{"formula": "gas-phase ligand exchange BBr3 + Al(N(CH3)2)3 → BBr2N(CH3)2 + Al(N(CH3)2)2Br", "xc": "ωB97X-D3(BJ)", "molar entropy of the transition structure for elementary step 2 of 2 on the singlet PES relative to the separated reactants (298 K, 1 bar) [J/(mol K)]": -202.0, "ZPE contribution to ΔH‡ referenced to infinitely separated reactants (singlet channel, step 2 of 2) [kJ/mol]": 9.5}
{"formula": "the gas-phase abstraction HfI4 + SiCl3 → HfI3 + SiCl3I", "xc": "ωB97X-D3(BJ)", "transition-state entropy at 298 K and 1 bar (relative to the separated reactants, doublet path) [J/(mol K)]": -153.2, "zero-point contribution to the transition-state enthalpy (relative to the separated reactants, doublet path) [kJ/mol]": 1.2}
{"formula": "gas-phase oxygen transfer Cu(acac) + N2O → CuO(acac) + N2", "case": "acac: acetylacetonate", "xc": "ωB97X-D3(BJ)", "relative entropy of the step-2-of-2 transition state with respect to the separated reactants at 298 K and 1 bar, triplet pathway [J/(mol K)]": -128.2, "zero-point contribution to the transition-state enthalpy relative to the separated reactants, triplet path, step 2 of 2 [kJ/mol]": -7.5}
{"formula": "gas-phase ligand exchange MoCp2Cl2 + AlCl3 → MoCpCl3 + AlCpCl2", "xc": "ωB97X-D3(BJ)", "remark": "spin-contaminated", "molar entropy of the transition structure for elementary step 2 of 2 on the singlet PES relative to the separated reactants (298 K, 1 bar) [J/(mol K)]": -189.9, "ZPE contribution to ΔH‡ referenced to infinitely separated reactants (singlet channel, step 2 of 2) [kJ/mol]": -2.2}
{"formula": "gas-phase silylation Ni(Me-amd)2 + Si2H6 → Ni(Me-amd)(SiH3) + SiH3N(C(CH3)(NCH3))(CH3)", "case": "Me-amd: N,N'-dimethylacetamidinate", "xc": "ωB97X-D3(BJ)", "remark": "spin-contaminated", "molar entropy of the transition structure for elementary step 2 of 2 on the singlet PES relative to the separated reactants (298 K, 1 bar) [J/(mol K)]": -190.4, "ZPE contribution to ΔH‡ referenced to infinitely separated reactants (singlet channel, step 2 of 2) [kJ/mol]": 11.3}
{"formula": "homogeneous gas-phase ligand exchange Ti(N(CH3)2)4 + SiH2I2 → Ti(N(CH3)2)3I + SiH2IN(CH3)2", "xc": "ωB97X-D3(BJ)", "ΔS‡ (298 K, 1 bar, singlet path, relative to separated reactants) [J/(mol K)]": -231.4, "zero-point energy correction to the transition-state enthalpy relative to separated reactants, singlet pathway [kJ/mol]": 13.8}
{"formula": "the gas-phase protolysis RhF6 + HCl → RhClF5 + HF", "xc": "ωB97X-D3(BJ)", "transition-state entropy at 298 K and 1 bar (relative to the separated reactants, quartet path, step 2 of 2) [J/(mol K)]": -98.4, "zero-point contribution to the transition-state enthalpy (relative to the separated reactants, quartet path, step 2 of 2) [kJ/mol]": 7.1}
{"formula": "exchange reaction WO2Cl2(g) + In(CH3)3(g) → WO2(CH3)Cl(g) + In(CH3)2Cl(g)", "xc": "ωB97X-D3(BJ)", "ΔS‡ (298 K, 1 bar, singlet path, relative to separated reactants) [J/(mol K)]": -188.2, "zero-point energy correction to the transition-state enthalpy relative to separated reactants, singlet pathway [kJ/mol]": 4.9}
{"formula": "gas-phase oxidative addition Ir(C2H4)Cp + CH4 → IrH(C2H4)(CH3)Cp", "xc": "ωB97X-D3(BJ)", "molar entropy of the transition structure for elementary step 2 of 2 on the singlet PES relative to the separated reactants (298 K, 1 bar) [J/(mol K)]": -146.3, "ZPE contribution to ΔH‡ referenced to infinitely separated reactants (singlet channel, step 2 of 2) [kJ/mol]": 4.6}
{"formula": "gas-phase reaction Ir(acac)(cod) + SiH2Cl2 = Ir(SiHCl2)(cod) + acacH", "case": "Hacac: acetylacetone (enol), acac: acetylacetonate, cod: 1,5-cyclooctadiene", "xc": "ωB97X-D3(BJ)", "molar entropy of the transition structure for elementary step 1 of 2 on the singlet PES relative to the separated reactants (298 K, 1 bar) [J/(mol K)]": -188.0, "ZPE contribution to ΔH‡ referenced to infinitely separated reactants (singlet channel, step 1 of 2) [kJ/mol]": 4.5}
{"formula": "gas-phase metathesis CpMo(CO)₂(C₃H₅) + GeH4 → CpMo(CO)₂H + GeH3CH2CHCH2", "xc": "ωB97X-D3(BJ)", "molar entropy of the transition structure for elementary step 2 of 2 on the singlet PES relative to the separated reactants (298 K, 1 bar) [J/(mol K)]": -146.0, "ZPE contribution to ΔH‡ referenced to infinitely separated reactants (singlet channel, step 2 of 2) [kJ/mol]": 3.8}
{"formula": "Pt(OH)F5 + H2O → Pt(OH)2F4 + HF (gas-phase protonolysis)", "xc": "ωB97X-D3(BJ)", "relative entropy of the step-1-of-2 transition state with respect to the separated reactants at 298 K and 1 bar, triplet pathway [J/(mol K)]": -119.5, "zero-point contribution to the transition-state enthalpy relative to the separated reactants, triplet path, step 1 of 2 [kJ/mol]": -2.4}
{"formula": "gas-phase ligand exchange Rh(hfac)(CO)2 + Si2H6 → RhH(CO)2 + CF3C(O)CHC(CF3)OSiH2SiH3", "case": "hfac: hexafluoroacetylacetonate", "xc": "ωB97X-D3(BJ)", "molar entropy of the transition structure for elementary step 2 of 2 on the singlet PES relative to the separated reactants (298 K, 1 bar) [J/(mol K)]": -167.9, "ZPE contribution to ΔH‡ referenced to infinitely separated reactants (singlet channel, step 2 of 2) [kJ/mol]": 1.9}
{"formula": "exchange reaction RhCl(PF3)2(g) + SiH(CH3)3(g) → RhH(PF3)2(g) + SiCl(CH3)3(g)", "xc": "ωB97X-D3(BJ)", "molar entropy of the transition structure for elementary step 2 of 2 on the singlet PES relative to the separated reactants (298 K, 1 bar) [J/(mol K)]": -190.9, "ZPE contribution to ΔH‡ referenced to infinitely separated reactants (singlet channel, step 2 of 2) [kJ/mol]": 2.0}